{"formula": "NbNi2", "sg": "I4/mmm", "case": "(001) face, 7.8 Å film", "xc": "WC", "density of states within about 0.2 eV of the Fermi level [states/eV per atom]": 1.028}
{"formula": "SrAuP", "sg": "I-4m2", "xc": "HSE06", "density of states within about 0.2 eV of the Fermi level [states/eV per atom]": 0.088}
{"formula": "Sr2SnSb2", "sg": "P4/mbm", "case": "(100) face, 16.4 Å film", "xc": "r2SCAN", "remark": "doubtful", "density of states within about 0.2 eV of the Fermi level [states/eV per atom]": 0.262}
{"formula": "Au2Zn3", "sg": "Fdd2", "case": "(010) face, 13.2 Å film", "xc": "HSE06", "remark": "doubtful", "density of states within about 0.2 eV of the Fermi level [states/eV per atom]": 0.218}
{"formula": "SrLaGa2", "sg": "P21/m", "xc": "r2SCAN", "density of states within about 0.2 eV of the Fermi level [states/eV per atom]": 0.579}
{"formula": "molybdenum hemicarbide", "sg": "P-31m", "case": "(10-10) face, 18.0 Å film", "xc": "r2SCAN+SOC", "density of states within about 0.2 eV of the Fermi level [states/eV per atom]": 0.697}
{"formula": "Zr3MoAl2N2", "sg": "P3m1", "case": "(11-20) face, 4.8 Å film", "xc": "r2SCAN", "density of states within about 0.2 eV of the Fermi level [states/eV per atom]": 0.537}
{"formula": "Y3Zn2Ga", "sg": "P-3m1", "xc": "SOGGA", "density of states within about 0.2 eV of the Fermi level [states/eV per atom]": 0.886}